1. an O vacancy in amorphous In-Ga-Zn oxide (In:Ga:Zn = 3:1:2), 168-atom sample no. 6: HSE06 (relaxed in HSE06) + transition-state theory with r²SCAN prefactors (remark: a learned potential made the glass; not checked against measurements; corrected for the glass's own relaxation; a lower path may be missing) log10 of the defect diffusivity in cm²/s, charge +2, 100 °C -21.2